r2SCAN+SOC predicts that a Pb-for-Bi substitution (next to 4 Se and 2 Te) in monoclinic Bi$_3$TeSe$_3$ [P2$_1$/m, monoclinic] (site fraction 1/12) has a density of states within about 0.4 eV of the Fermi level of 0.262 states/eV per atom.